Computed values

half-Heusler PtScSb / the RPA on a second structure type (on r2SCAN's orbitals) / RPA relative energy of the PbFCl-type structure: 306 meV atom⁻¹ / abs(ΔE_RPA) vs. the PbFCl-type phase: 306 meV atom⁻¹
scandium rhodium telluride ScRhTe (space group F-43m) / the RPA on a second structure type (on r2SCAN's orbitals) / RPA relative energy of the PbFCl-type structure: 193 meV atom⁻¹ / abs(ΔE_RPA) vs. the PbFCl-type phase: 193 meV atom⁻¹